Computed values

## gaseous SiOF, name: fluorooxosilicon
ωB97X-D3(BJ) results
Hirshfeld charge on the Si atom: 0.58 e
Hirshfeld charge on the O atom: -0.41 e
Hirshfeld charge on the F atom: -0.17 e
Hirshfeld spin population on the Si atom: 0.68
Hirshfeld spin population on the O atom: 0.24
Hirshfeld spin population on the F atom: 0.09

## gas-phase silylation MoHCp(CO)3 + SiH4 → Mo(SiH3)Cp(CO)3 + H2
transition-state theory with Eckart tunneling on r2SCAN-D4//ωB97X-D3(BJ) results
remark: not checked against measurements; part of the path wasn't followed, so the barrier may be higher
log10 of the rate constant in cm³ molecule⁻¹ s⁻¹ (100 °C, high-pressure limit): -37.2
log10 of the rate constant in cm³ molecule⁻¹ s⁻¹ (200 °C, high-pressure limit): -32.0
log10 of the rate constant in cm³ molecule⁻¹ s⁻¹ (300 °C, high-pressure limit): -28.6
log10 of the rate constant in cm³ molecule⁻¹ s⁻¹ (400 °C, high-pressure limit): -26.1

## α-cristobalite SiO2(101) with OSiMe3 and OH coverages of 2.4 and 2.4 nm⁻², O atom (in O3; bonded to O, and to Si of the surface) of reacted O3 (turned into CH3O3 (with CH3 from the slab, on Si)), surface coverage 0.61 nm⁻²
r2SCAN ΔSCF on r2SCAN+rVV10 geometries results
remark: its lab check passed, but had no case like this; one of several forms of this termination; other products may be lower
initial-state part of the O 1s shift (relative to the substrate's own line): 1.02 eV

## ZrIn2 (I4_1/amd, No. 141), cell and coordinates from the r²SCAN meta-GGA
r2SCAN + spin-orbit coupling results
product ρλ of resistivity and mean free path (constant mean free path, along a): 22.4 ×10⁻¹⁶ Ω m²
product ρλ of resistivity and mean free path (constant mean free path, along c): 33.4 ×10⁻¹⁶ Ω m²
product ρλ of resistivity and mean free path (constant mean free path, from the conductivity's mean over directions): 25.2 ×10⁻¹⁶ Ω m²

## anatase TiO2 with 1 La for Ti and 1 F for O in 8 formula units, lowest arrangement found, stress-free, space group P1, the ideal anatase cell's axes a ≤ b
PBEsol results
remark: not checked against measurements; functionals give different space groups
lattice constant a: 3.775 Å
lattice constant b: 3.790 Å
lattice constant c: 10.310 Å
volume per formula unit: 36.86 Å³
largest deviation of a cell angle from 90°: 1.2 degrees

## β-Si3N4(0001) with 6.0 NH2 and 6.0 NH per nm², band of the antisymmetric N-H stretch of weakly hydrogen-bonded NH2 bonded to Si (one mode per cell) at the reacting site after the step N-H* + SiMe3Cl → N-SiMe2Cl* + CH4, 1.5 nm² cell
PBEsol results
remark: such values missed their lab check in r2SCAN+rVV10; the product may have lower forms
harmonic wavenumber: 3457 cm-1

## the aqueous cleavage of the Si-O bond of Si(OH)F2-OH by acid hydrolysis with H3O⁺, 3 further explicit waters, etchant at 1 mol/L, associative path
PBE0-D3(BJ)/SMD//B3LYP-D4 results
remark: this method missed its lab check; the change with temperature is unreliable; probably too high, as the hydronium must stay beside the bond
log10 of the Eyring rate per bond in s⁻¹ (80 °C, 1 mol/L of etchant): 2.2
log10 of the Eyring rate per bond in s⁻¹ (160 °C, 1 mol/L of etchant): 2.5

## beta-carborundum, point defect H_i, most stable configuration on the diffusion path
r2SCAN results
remark: not checked against measurements
lowest principal value of the elastic dipole (positive if it expands the crystal) (charge +1, Fermi level at the valence band top): -1.0 eV
middle principal value of the elastic dipole (positive if it expands the crystal) (charge +1, Fermi level at the valence band top): 4.4 eV
highest principal value of the elastic dipole (positive if it expands the crystal) (charge +1, Fermi level at the valence band top): 5.8 eV

## reaction CH3C(CH)CH3(a) → CH3C(C)CH3(a) + H(a) on Al-terminated γ-TiAl(110)
harmonic transition-state theory on r2SCAN+rVV10//rev-vdW-DF2 results
remark: the same calculation in rev-vdW-DF2 missed its lab check on barriers; the slab's lower magnetic state isn't used
log10 of the forward rate constant in s⁻¹ (200 °C): 10.6
log10 of the forward rate constant in s⁻¹ (300 °C): 11.1
log10 of the forward rate constant in s⁻¹ (400 °C): 11.5
log10 of the backward rate constant in s⁻¹ (300 °C, per site at unit coverages): 5.3

## inward diffusion of H at the Ru/Si-terminated CsCl-type RuSi(110) surface, 1.4 H atoms/nm², from its most stable site on the surface to that up to 2.15 Å deep
r2SCAN+rVV10 on rescaled rev-vdW-DF2 geometries results
remark: not checked against measurements
overall barrier (without zero-point energy): 1.22 eV

## gaseous SiH2ClI, name: chloroiodosilane
r2SCAN-D4//ωB97X-D3(BJ) results
remark: not checked against measurements
adiabatic electron affinity: 0.97 eV
anion vertical detachment energy: 2.58 eV

## CH3C(O)CHC(CH2)O(ads) → CH3CCHC(CH2)O(ads) + O(ads) on NiSi(111) with mixed Ni/Si termination
RPBE//rev-vdW-DF2 results
remark: not checked against measurements
reaction energy (each species adsorbed separately): -0.58 eV

## diamond cubic elemental silicon, point defect Cu_Si
r2SCAN results
remark: may be far off, from a poor partition
Bader charge of the Cu atom (defect charge 0): -0.37 e
Bader charge of the Cu atom (defect charge -1): -0.44 e
Bader charge of the Cu atom (defect charge -2): -0.46 e

## gaseous RuO2Br2, name: dibromodioxoruthenium
B2GP-PLYP-D3(BJ)//ωB97X-D3(BJ) results
electronic energy of the triplet relative to the singlet: 0.87 eV

## wet chemical oxidation of the Si-Si bond in silicon (cluster model SiH(OH)2-SiH3) by aqueous HO2⁻, 3 extra explicit H2O, [etchant] = 1 M, multistep oxidation pathway
ωB97M-V/C-PCM//B3LYP-D4 results
remark: this method missed its lab check; the change with temperature is unreliable
log10 of the Eyring rate per bond in s⁻¹ (80 °C, 1 mol/L of etchant): 8.9

## slab of Pca2_1 HfO2(001) in contact on both sides with the Si face of short-circuited NiSi2(001) electrodes, 8 cation layers, fluorite (C1) NiSi2 pseudomorphic to the film, single ferroelectric domain, abrupt junctions, P relative to centrosymmetric cubic fluorite
PBEsol with a finer k-mesh on r2SCAN+rVV10 geometries results
remark: the same calculation in HSE06 missed its lab check; the electrode is strained by up to 6.7%; an electrode reconstructed
electron barrier (interface that the polarization points away from): 1.52 eV
electron barrier (interface that the polarization points toward): 1.30 eV
hole barrier (interface that the polarization points away from): 2.83 eV
hole barrier (interface that the polarization points toward): 3.06 eV